Calculated properties

Within AM05, Y3GeN3O2 (space group Fmm2) (remark: doubtful: it includes the strain energy of another functional's geometry) is found to have a formation energy per atom of -1.9 eV per atom.

Rb2Mn8O17 (space group C2/m, no. 12) was studied in r2SCAN meta-GGA, where its largest single-site spin moment (m_max) equals 3.040 Bohr magnetons.

CaGa2Al2 (space group Imm2, no. 44) (lattice parameters set to SrGa2Al2 values) was studied in GGA-PBE, where its electronic DOS in a window of about ±0.2 eV centered on the Fermi energy equals 0.251 states/eV per atom.

Within SevenNet-l3i5 (machine-learned potential), wurtzite zinc oxide (space group P6_3mc, no. 186) (+1% uniaxial deformation along [1-100]) is found to have an elastic strain energy of 0.430 meV/atom and a uniaxial normal stress (compression negative) of 1.111 GPa.

Within SevenNet-l3i5 (machine-learned potential), ZrPt3Si4 (space group Pm) (-3% biaxial strain in the (001) plane) is found to have an elastic strain energy of 13.78 meV/atom and a mean in-plane stress (negative in compression) of -4.546 GPa.

Within DFT-LDA, ordered Sn0.125Si0.875 (space group P-43m, no. 215) (lattice parameters set to GeSi7 values) is found to have an incompressibility of 111 GPa.

BaSnZr2O6 (space group Pmm2) (-0.5% biaxial strain in the (001) plane) was studied in r2SCAN meta-GGA (remark: doubtful), where its harmonic mean of the directional hole effective masses equals 2.140 mₑ.

Within GGA-PBE, magnesium germanium nitride (space group R3m, no. 160) is found to have a volume of 12 Å³/atom.